Simulation summary

Formula  System  Functional  Remark  Result
rearranged form of amorphous Al2O3 with F, then modified (O replaced by 2 F: 0.9 per nm²)  recoil ejection of AlF2 from the surface, center-of-mass impulse on AlF2 along the outward normal, with its Al atom 1.32 Å below the highest atom and 2 Al-O bonds to the substrate, cell area 1.11 nm², T = 0 K  r2SCAN molecular dynamics  not checked against measurements; a learned potential made the glass  outward translational energy of desorbed AlF2 (estimated, 15.64 eV recoil) 0.13 eV; outward translational energy of desorbed AlF2 (estimated, 17.38 eV recoil) 3.43 eV
Pd3/MoS2 monolayer, freestanding, with 1 in 16 top S atoms vacant  minimum-energy configuration found, non-reacted with the surface  r2SCAN+rVV10  this method missed its lab check; each separated part has a vacancy of its own; the flat form isn't level  binding energy per atom relative to isolated adatoms (positive = bound) -1.15 eV; dissociation energy for loss of one atom as an isolated adatom -1.60 eV
H_i in a-Sn-Zn-O (Sn:Zn = 1:2)  -  DFT-HSE06  a learned potential made the glass; not checked against measurements  σ of the lowest one-hop proton barrier to another O over sites, charge +1 0.31 eV
La-doped polar orthorhombic ZrO2 (Pca2₁) with La on 6.25% of cation sites and charge-compensating vacancies on 1.56% of O sites  ε = -1% (biaxial), (111) film, Zr30La2O63 SQS supercell, uniform P reversal, spacer and polar layers trading places  DFT-PBEsol  not checked against measurements  polarisation switching barrier 35.6 meV per formula unit; relative energy of the reversed state (initial state = 0, dopants not redistributed) 27.6 meV per formula unit; P_sp (half the switching charge along c) 47.3 μC/cm2